DFT results

| crystal | symmetry | system | theory | remark | result |
|---|---|---|---|---|---|
| VZnGa2 | I-4m2 | +2.4% uniaxial strain along [001] | GGA-PBEsol | - | density of states within about 0.2 eV of the Fermi energy 0.461 states/eV per atom; average band velocity magnitude at EF 3.851 10⁵ m/s; total energy per atom referenced to zero strain 4.998 meV/atom; stress along the uniaxial loading direction (positive for tension) 4.767 GPa |
| ordered Mg0.5Zn0.5O | C2/m | +3% equibiaxial strain in (001) | rigid-ion Morse (force field) | - | total energy per atom referenced to zero strain 17.49 meV/atom; mean in-plane stress (negative in compression) 9.537 GPa |
| elemental sulfur (S) | P3221 | - | rev-vdW-DF2 | doubtful: it relaxed to a cell whose proportions differ from the given one's by over 8% | reciprocal of the direction-averaged inverse hole effective mass 1.553 m_0 |
| PuPt3 | Pm-3m | - | HSE12s | doubtful | total magnetic moment per atom 1.05 μB/atom |